RbNaPtS2 [Cmc2_1, orthorhombic]; r²SCAN; atomisation energy per atom including spin-orbit effects: 3.59 eV/atom
Y4RhIr [C2/c, monoclinic]; r²SCAN; atomisation energy per atom including spin-orbit effects: 5.33 eV/atom
RbNaPtH6 [P312, trigonal]; r²SCAN; atomisation energy per atom including spin-orbit effects: 2.72 eV/atom
LiTa3O8 [C2/c]; r²SCAN; atomisation energy per atom including spin-orbit effects: 6.94 eV/atom
HfNiPt2 [P4/mmm]; r²SCAN; atomisation energy per atom including spin-orbit effects: 6.17 eV/atom
TaCoB [Pnma, orthorhombic]; r²SCAN; atomisation energy per atom including spin-orbit effects: 6.69 eV/atom
Rb2Co2PtS4 [Fmmm, orthorhombic]; r²SCAN; atomisation energy per atom including spin-orbit effects: 3.87 eV/atom
KCoIrS3 [P21/m]; r²SCAN; atomisation energy per atom including spin-orbit effects: 4.18 eV/atom
C2H10Cl2N2Pt [P4/mnc, tetragonal]; r2SCAN+rVV10; atomisation energy per atom including spin-orbit effects: 3.71 eV/atom
CaZrWO6 [P-31c, trigonal]; r²SCAN; atomisation energy per atom including spin-orbit effects: 6.64 eV/atom
LaTaON2 [Pmc2_1, orthorhombic]; r²SCAN; atomisation energy per atom including spin-orbit effects: 6.99 eV/atom
AlIrF6 [R-3]; r²SCAN; atomisation energy per atom including spin-orbit effects: 4.59 eV/atom